crystal  space group  case  functional  remark  result
GeTe  -  freestanding sheet  HISS  -  theoretical largest eigenvalue gap in the neighborhood of the Fermi level 2.674 eV; theoretical highest occupied to lowest unoccupied eigenvalue gap 2.674 eV
L12 PuPd3  Pm-3m  -  MACE-MPA-0 (machine-learned potential)  -  ΔH_f -0.6 eV per atom
SrCuGe  P63/mmc  (11-20) surface, 8.3 Å thick film  DFT-r2SCAN  -  electron work function 3.5 eV
SrInAlGe2  P3m1  (11-20) surface, 4.4 Å thick film  DFT-r2SCAN  -  E_vac − E_VBM 4.2 eV
LaTi2Ir2  I4/mmm  -  DFT-HSE06  -  mean density of states in a window of roughly ±0.4 eV centred on E_F 0.753 states/eV per atom
SnSi4CGe4  I-4m2  neutral point defect Sn_i, periodic cell with 50 atoms  GFN1-xTB (tight binding)  -  mean density of states in a window of roughly ±0.4 eV centred on E_F 0.197 states/eV per atom
Ti3NbCo8  Cm  point defect Zr_Ti (next to 12 Co and 4 Ti), 1-in-9 replacement  r²SCAN+SOC  doubtful: it includes the strain energy of another functional's geometry  substitution energy E_sub 0.0 eV
ZrPtSi  P63mc  -  DFT-r2SCAN  -  unit-cell edge length a 4.218 Å; c-axis length 6.694 Å
La3HfBi5  P63/mcm  point defect Zr_La, 1-in-12 replacement  PET-OMAD-S (machine-learned potential)  -  substitution energy E_sub 1.5 eV
LaSO  Cmce  (110) surface, 10.7 Å film  DFT-r2SCAN  -  E_vac − E_VBM 3.8 eV
GaAl4N5  I-4  -  DFT-HSE06  -  cell volume per atom 11 Å³ per atom
Hf3Mn2Ir  P4/mmm  -  PBEsol+DMFT  -  theoretical band gap 0.0 eV
Zr5TiZn4  P4/mmm  (110) surface, 6.9 Å thick film  DFT-HSE06  -  electron work function 4.1 eV
Sc2Cu2Sn  P4/mbm  -  DFT-HSE06  doubtful: it includes the strain energy of another functional's geometry  ΔH_f -0.5 eV per atom
ZrTiAs2Te2  Imm2  -  DFT-PBEsol  -  ΔH_f -0.9 eV per atom
MgHfZn11  P-1  -  MS-PBEl  -  mean density of states in a window of roughly ±0.4 eV centred on E_F 0.221 states/eV per atom
NbMo2RuN4  P3m1  neutral point defect Ru_Mo (site 2 of 2), pure-element reservoirs, 32-atom supercell  DFT-HSE06  doubtful: it includes the strain energy of another functional's geometry  E_f 2.1 eV
Ag2GaAlO4  I-4  -  DFT-r2SCAN  -  conduction-band effective mass 0.29 m_e
Hf4S5SeTe2  Pm  freestanding sheet, 1 layer thick  r²SCAN+D3(BJ)  -  ΔH_f -1.5 eV per atom
AuGaSe2  P42/m  neutral point defect V_Ga, periodic cell with 32 atoms  DFT-PBEsol  -  total spin moment m_s of the cell 1 Bohr magnetons; highest spin moment of any atom 0.175 Bohr magnetons
Ag4Cu  I4/m  (101) surface, 10.0 Å thick film  MEAM (force field)  -  E_surf 1.0 J/m²
Al3NP2  P3m1  -  r²SCAN0  -  theoretical largest eigenvalue gap in the neighborhood of the Fermi level 1.930 eV; theoretical highest occupied to lowest unoccupied eigenvalue gap 1.930 eV
W3SeS  Cmcm  -  rVV10  -  cell volume per atom 18 Å³ per atom
SiN2  Pa-3  point defect Ru_Si, 1-in-16 replacement  DFT-HSE06  doubtful: it includes the strain energy of another functional's geometry  substitution energy E_sub 5.1 eV